Task: estimate the PBE+D3(BJ) result for the (11-20) face of CdHgTe2 (R3m, no. 160) (4.6 Å thick film).
Answer: surface energy per unit area 0.36 J/m2

Task: estimate the DFT (LDA) result for the (100) face of AgAlCu (Imm2, no. 44) (4.5 Å thick film) (remark: doubtful: it includes the strain energy of another functional's geometry).
Answer: surface energy per unit area 1.61 J/m2

Q: What does vdW-DF-C09 give for the (100) face of Cu5Ni2 (C2/m, no. 12) (4.1 Å thick film)?
A: The surface energy per unit area is 2.66 J/m2.

Task: estimate the vdW-DF-C09 result for the (010) face of Bi4ClO4P (C2/m, no. 12) (3.8 Å thick film) (remark: doubtful: it includes the strain energy of another functional's geometry).
Answer: surface energy per unit area 0.76 J/m2

Q: What does revPBE+D3(BJ) give for the (100) face of β-Ga2O3 (11.9 Å thick film) (remark: doubtful: it includes the strain energy of another functional's geometry)?
A: The surface energy per unit area is 0.84 J/m2.

Task: estimate the DFT-PBE result for the (110) face of AlB4Ir4Zn (C2/m, no. 12) (11.3 Å thick film) (remark: doubtful: it includes the strain energy of another functional's geometry).
Answer: surface energy per unit area 2.30 J/m2

Q: What does WC give for the (110) face of fcc Cu (6.3 Å thick film) (remark: doubtful: it includes the strain energy of another functional's geometry)?
A: The surface energy per unit area is 1.84 J/m2.
Measurements on Cu (fcc, Fm-3m) find a mean surface energy of 1.7 J/m².

Task: estimate the DFT-r2SCAN result for the (001) face of rutile-type O2Si (6.7 Å thick film) (remark: doubtful: it includes the strain energy of another functional's geometry).
Answer: surface energy per unit area 3.09 J/m2
Measurements on O2Si (amorphous) find a mean surface energy of 0.259 J/m² (296 K, surface enthalpy, dried precipitated silica gel, heat of solution calorimetry).

Q: What does DFT-r2SCAN give for the (100) face of AsFeNa (P4/nmm, no. 129) (5.8 Å thick film) (remark: doubtful: it includes the strain energy of another functional's geometry)?
A: The surface energy per unit area is 1.09 J/m2.

Q: What does SevenNet-l3i5 (machine-learned potential) give for the (010) face of double perovskite La2LiO6Ta (5.8 Å thick film)?
A: The surface energy per unit area is 0.89 J/m2.

Q: What does DFT-PBEsol give for the (10-10) face of anti-NiAs-type NNb (7.7 Å thick film)?
A: The surface energy per unit area is 2.52 J/m2.

Q: What does rigid-ion Morse (force field) give for the (110) face of B1 BaO (7.9 Å thick film)?
A: The surface energy per unit area is 1.00 J/m2.

Task: estimate the Stillinger-Weber (force field) result for the (110) surface of β-HgS (F-43m) (16.7 Å film).
Answer: surface energy per unit area 0.66 J/m2

Q: What does DFT-PBEsol give for the (001) face of AgO4Re (I41/a, no. 88) (11.3 Å thick film)?
A: The surface energy per unit area is 0.23 J/m2.

Q: What does DFT-PBEsol give for the (010) face of Al2Se3 (Cc, no. 9) (6.7 Å thick film)?
A: The surface energy per unit area is 0.05 J/m2.

Task: estimate the DFT-r2SCAN result for the (001) face of Ge2IrNiPd2 (P-4m2, no. 115) (12.7 Å thick film) (remark: doubtful: it includes the strain energy of another functional's geometry).
Answer: surface energy per unit area 1.35 J/m2

Task: estimate the PET-OMAD-S+D3(BJ) (machine-learned potential) result for the (100) face of NbScSi2 (Pmn21, no. 31) (9.2 Å thick film).
Answer: surface energy per unit area 2.60 J/m2

Task: estimate the DFT (LDA) result for the (010) surface of Pd3P (Pnma) (11.1 Å film) (remark: doubtful: it includes the strain energy of another functional's geometry).
Answer: surface energy per unit area 1.81 J/m2

Task: estimate the DFT-PBEsol result for the (110) face of Mo2TaW (Fm-3m, no. 225) (4.5 Å thick film) (remark: doubtful: it includes the strain energy of another functional's geometry).
Answer: surface energy per unit area 3.11 J/m2

Task: estimate the SevenNet-l3i5 (machine-learned potential) result for the (11-20) surface of Al2PAs (R3m) (5.9 Å film).
Answer: surface energy per unit area 0.82 J/m2

Q: What does SevenNet-0 (machine-learned potential) give for the (0001) face of hcp Cd (13.2 Å thick film)?
A: The surface energy per unit area is 0.30 J/m2.
Experiment gives Cd (phase not stated) a mean surface energy of 0.67 J/m² (573 K).

Task: estimate the PET-OMAD-S (machine-learned potential) result for the (001) face of α-Si2W (11.7 Å thick film).
Answer: surface energy per unit area 2.48 J/m2

Task: estimate the DFT-PBE result for the (001) face of rock-salt NTi (6.4 Å thick film).
Answer: surface energy per unit area 1.23 J/m2

Task: estimate the PBEsol+D3 result for the (110) face of CdLi3 (Fm-3m, no. 225) (7.0 Å thick film) (remark: doubtful: it includes the strain energy of another functional's geometry).
Answer: surface energy per unit area 0.86 J/m2